{"compound": "Rb2Cs2ThO4", "space_group": "C2/m, no. 12", "method": "AM05", "electron effective mass [electron masses]": 0.51}
{"compound": "KYIn2I2Cl4", "space_group": "P1, no. 1", "method": "PBEsol", "remark": "doubtful: two programs disagree under PBEsol", "electron effective mass [electron masses]": 1.66}
{"compound": "ordered Al0.5In1.5GeS", "space_group": "C2, no. 5", "method": "TASK", "electron effective mass [electron masses]": 0.12}
{"compound": "Ba3In2O5Se", "space_group": "P4/mmm, no. 123", "method": "PBEsol", "electron effective mass [electron masses]": 0.17}
{"compound": "AgTlSe2O8", "space_group": "C2/m, no. 12", "method": "HSE06", "electron effective mass [electron masses]": 0.43}
{"compound": "Li2TaNbO4", "space_group": "P-3m1", "system": "2 + 2 superlattice", "method": "PBEsol", "electron effective mass [electron masses]": 2.30}
{"compound": "CsKPdH2", "space_group": "I4mm, no. 107", "method": "PBEsol", "electron effective mass [electron masses]": 0.36}
{"compound": "Ba2MgTeO6", "space_group": "Fm-3m, no. 225", "method": "PBEsol", "electron effective mass [electron masses]": 0.34}
{"compound": "Y3CuO6", "space_group": "P-1", "method": "LDA", "electron effective mass [electron masses]": 2.13}
{"compound": "Cd3Ga3Sb3SeS2", "space_group": "Cm, no. 8", "method": "mBEEF", "electron effective mass [electron masses]": 0.07}
{"compound": "CaZn7O8", "space_group": "P3m1, no. 156", "method": "AM05", "electron effective mass [electron masses]": 0.19}
{"compound": "PbAg2S2", "space_group": "P-3m1, no. 164", "method": "TASK", "electron effective mass [electron masses]": 0.23}
{"compound": "ZrPbO4", "space_group": "I4_1/a, no. 88", "method": "LDA", "electron effective mass [electron masses]": 0.38}
{"compound": "Na2InGaH4", "space_group": "Amm2", "method": "LDA", "remark": "doubtful", "electron effective mass [electron masses]": 0.27}
{"compound": "Mg2Bi2O7", "space_group": "C2/m, no. 12", "method": "SCAN+rVV10", "electron effective mass [electron masses]": 0.23}
{"compound": "ordered KCaAs0.5P0.5", "space_group": "P-4m2, no. 115", "method": "PBEsol+SOC", "electron effective mass [electron masses]": 0.22}